Simulation summary

1. HfSnS2Se2, sheet: HSE03 calculated band gap 0.27 eV